{"formula": "4H-silicon carbide", "sg": "P6₃mc, no. 186", "case": "C self-interstitial (Cᵢ), 4H polytype, q = +1, S = 1/2, ~C1", "xc": "DD-PBE0 on HSE06 geometries", "total carbon spin population [electrons]": 0.83, "total silicon spin population [electrons]": 0.17}